Simulation summary

- gas-phase ion-pair formation e⁻ + Mo(CO)3(CNMe) → Mo(CO)2(CNMe)⁻ + CO⁺ + e⁻, CNMe: methyl isocyanide: r²SCAN-D4//ωB97X-D3(BJ) (remark: not checked against measurements) minimum energy thermochemically required for the reaction at 0 K 14.75 eV
- the gas-phase dissociative ionization e⁻ + RuF3(NH2) → RuF3 + NH2⁺ + 2 e⁻: PBE0-D3(BJ)//ωB97X-D3(BJ) (remark: not checked against measurements; a ground state's spin is unsure) minimum energy thermochemically required for the reaction at 0 K 13.58 eV